DFT results

Within PBEsol, cubic Mn₃Si in No. 225 (remark: doubtful) is found to have a magnetization M of 0.27 Bohr magnetons per atom.